Simulation summary

Task: estimate the RPBE on rescaled r2SCAN geometries result for one C atom captured by the V monovacancy in V$_{2}$N (P$\bar{3}$1m, no. 162) (C next to 6 V, host N displaced off the lattice sites) (remark: not checked against measurements; the lowest interstitial has a host atom off its site, which may take a high barrier to reach; in the undisturbed crystal it would dissolve less, bind to vacancies more strongly and perhaps move faster; a site further from the vacancy may bind it more).
Answer: binding energy of interstitial C to the vacancy (positive if they attract, without zero-point energy) 0.02 eV and binding energy of interstitial C to the vacancy (positive if they attract, with zero-point energy from r2SCAN) 0.02 eV

Q: What does r2SCAN+rVV10 on rescaled r2SCAN geometries give for C trapped at a vacancy of Rh in RhSi (Pnma) (C next to 4 Si and 1 Rh, host Si displaced off the lattice sites) (remark: not checked against measurements)?
A: The binding energy of interstitial C to the vacancy (positive if they attract, without zero-point energy) is 1.80 eV and the binding energy of interstitial C to the vacancy (positive if they attract, with zero-point energy from r2SCAN) is 1.80 eV.